DFT results

OH-terminated monoclinic HfO$_2$($\bar{1}$11) (2.3 terminal and 2.3 bridging OH nm⁻²), reaction MoF6 → MoF5* + F*, cell footprint 1.31 nm² / rev-vdW-DF2//r2SCAN+rVV10 (remark: r2SCAN+rVV10 missed its lab check on barriers; a higher saddle may lie on the way; an unconfirmed saddle; other bonds change too) / transition-state energy referenced to the reactants at infinite separation: -1.25 eV
a-SiO$_2$ with an OH site density of 4.1 sites/nm², reaction O-H* + HfCp(NMe2)3 → O-Hf(C5H5)(NMe2)2* + HNMe2 (HfCp(NMe2)3 = (cyclopentadienyl)tris(dimethylamido)hafnium) at a full inhibitor layer of (dimethylamino)dimethyl(octyl)silane (bound by SiMe2(nOct)(NMe2) + H* → SiC10H23* + C2H7N; 2.8 per nm²), 10 Pa gas pressure, 1.45 nm² cell / transition-state theory on ωB97M-V//r2SCAN+rVV10 (remark: not checked against measurements; from a constrained structure, not a true saddle; one patch of a glass that a learned potential made; the slab has a lower form; with estimated vibrations) / decadic logarithm of the rate coefficient in s⁻¹ for reaction out of the adsorbed state at 250 °C: -33.5
TiN(100) (clean surface), tetrakis(tert-butoxo)hafnium adsorbed, 10 Pa gas pressure, 1.78 nm² cell / transition-state theory on optB88-vdW//r2SCAN+rVV10 (remark: not checked against measurements) / log10(θ) at adsorption-desorption equilibrium for the intact molecule, 250 °C, reactions ignored: 0.0
clean tungsten (110) surface, reaction Hf(NMe2)4 → C8H23HfN4* + H* (by C-H scission; Hf(NMe2)4 = tetrakis(dimethylamido)hafnium) at a full inhibitor layer of CF3C2H4SH (bound by CF3C2H4SH → C3H4SF3* + ½ H2; 6.1 per nm²), less one molecule per cell,, 10 Pa gas pressure, 1.48 nm² cell / transition-state theory on r2SCAN+rVV10 (remark: not checked against measurements; the reference layer relaxed to a lower form; with estimated vibrations) / log10 of the site-normalised net rate (s⁻¹) at 150 °C, parallel reactions not considered: -27.6 / log10 of the site-normalised net rate (s⁻¹) at 250 °C, parallel reactions not considered: -23.6 / log10 of the site-normalised net rate (s⁻¹) at 350 °C, parallel reactions not considered: -20.9